DFT results

Within LAK on r2SCAN geometries, an O atom (bonded to 1 In and 2 Ga at 1.83 to 2.11 Å) (the higher in coupling of 2 such) in a-In-Ga-O (cation ratio In:Ga = 1:2) (defect-free, quenched sample 7) (remark: such values missed their lab check; a learned potential made the glass) is found to have a quadrupole coupling C_Q of ¹⁷O of 5.18 MHz. Within DFT (r2SCAN), an O atom (neighbours In at 2.08 Å (which has 5 O), In at 2.12 Å (5 O), In at 2.15 Å (6 O); 3.88 Å from the defect) at an O vacancy (charge 0; the missing O was bonded to 3 In; nearest metals In at 1.6 Å, In at 1.7 Å, In at 2.0 Å and In at 3.8 Å) in a-In-Zn-O (cation ratio In:Zn = 5:1) (remark: such values missed their lab check; a learned potential made the glass; the sign means little, as η is near 1) is found to have a quadrupole coupling C_Q of ¹⁷O of -2.60 MHz and a field-gradient asymmetry η of 0.84. An O atom (bonded to 3 In and 1 Zn; 2.51 Å from the defect) at interstitial H (charge -1; as H on metal; nearest metals Zn at 1.7 Å, In at 2.1 Å, In at 2.2 Å, In at 3.0 Å and In at 3.0 Å) in amorphous In-Zn oxide (In:Zn = 2:1) was studied in DFT (r2SCAN) (remark: such values missed their lab check; a learned potential made the glass; usually not the lowest form at this charge), where its quadrupole coupling C_Q of ¹⁷O equals -1.81 MHz and its field-gradient asymmetry η equals 0.65. Within r2SCAN with semicore states, an O atom (bonded to 1 In, 1 Ga and 1 Zn at 1.92 to 2.14 Å) in amorphous mixed oxide of indium, gallium and zinc in the atomic proportions 2:1:1 (defect-free, quenched sample 8) (remark: such values missed their lab check; a learned potential made the glass) is found to have a quadrupole coupling C_Q of ¹⁷O of 5.57 MHz. Within HSE06 on r2SCAN geometries, an O atom (bonded to 3 Ga; 3.88 Å from the defect) at an O vacancy holding two H (charge +2; as one H on metal and a hydroxyl; the missing O was bonded to 3 Ga; nearest metals Ga at 1.7 Å, Ga at 2.1 Å, Ga at 2.9 Å, Ga at 3.3 Å and Ga at 3.4 Å) in a-Ga2O3 (remark: such values missed their lab check; a learned potential made the glass) is found to have a quadrupole coupling C_Q of ¹⁷O of 5.59 MHz. Within LAK on r2SCAN geometries, an O atom (bonded to 4 In at 2.11 to 2.37 Å) in a-In-Ga-O (cation ratio In:Ga = 2:1) (defect-free, quenched sample 8) (remark: such values missed their lab check; a learned potential made the glass) is found to have a quadrupole coupling C_Q of ¹⁷O of 1.81 MHz. An O atom (bonded to 4 Zn; 3.09 Å from the defect) at interstitial H (charge +1; as a hydroxyl; nearest metals Zn at 2.4 Å, Zn at 2.5 Å, Zn at 2.5 Å, Zn at 2.6 Å and Zn at 2.6 Å) in a-Ga-Zn-O (cation ratio Ga:Zn = 1:5) was studied in LAK on r2SCAN geometries (remark: such values missed their lab check; a learned potential made the glass), where its quadrupole coupling C_Q of ¹⁷O equals 1.00 MHz. Within DFT (r2SCAN), an O atom (bonded to 3 Ga; 3.68 Å from the defect) at an O vacancy with one H 2.9 Å away (charge -1; as H on metal; the missing O was bonded to 3 Ga; the metals nearest to the vacant site are Ga at 1.6 Å, Ga at 1.6 Å, Ga at 2.1 Å, Ga at 3.4 Å and Ga at 3.4 Å) in a-Ga-Zn-O (cation ratio Ga:Zn = 5:1) (remark: such values missed their lab check; a learned potential made the glass; metals trap two of the electrons) is found to have a quadrupole coupling C_Q of ¹⁷O of 5.72 MHz and a field-gradient asymmetry η of 0.12. Within r2SCAN with semicore states, an O atom (bonded to 1 In and 2 Ga at 1.86 to 2.17 Å) in amorphous mixed oxide of indium, gallium and zinc in the atomic proportions 1:4:1 (defect-free, quenched sample 3) (remark: such values missed their lab check; a learned potential made the glass; the sign means little, as η is near 1) is found to have a quadrupole coupling C_Q of ¹⁷O of 2.50 MHz. Within DFT (r2SCAN), an O atom (bonded to 3 In and 1 Zn; 3.26 Å from the defect) at an O vacancy holding one H (charge -1; as H on metal; the missing O was bonded to 3 In and 1 Zn; nearest metals Zn at 1.7 Å, In at 1.9 Å, In at 2.7 Å, Zn at 3.1 Å and In at 3.2 Å) in amorphous mixed oxide of indium, gallium and zinc in the atomic proportions 5:1:6 (remark: such values missed their lab check; a learned potential made the glass; metals trap two of the electrons, and in HSE06 such forms are almost never as stable as charge +1) is found to have a quadrupole coupling C_Q of ¹⁷O of -1.73 MHz and a field-gradient asymmetry η of 0.87. Within r2SCAN with semicore states, an O atom (bonded to 1 Ga and 3 Zn at 1.91 to 2.06 Å) in amorphous mixed oxide of indium, gallium and zinc in the atomic proportions 2:1:2 (defect-free, quenched sample 5) (remark: such values missed their lab check; a learned potential made the glass; the sign means little, as η is near 1) is found to have a quadrupole coupling C_Q of ¹⁷O of 3.14 MHz. Within r2SCAN with semicore states, an O atom (bonded to 2 Ga and 1 Zn at 1.83 to 2.03 Å) (the higher in coupling of 2 such) in a-Ga-Zn-O (cation ratio Ga:Zn = 1:1) (defect-free, quenched sample 6) (remark: such values missed their lab check; a learned potential made the glass) is found to have a quadrupole coupling C_Q of ¹⁷O of 5.18 MHz.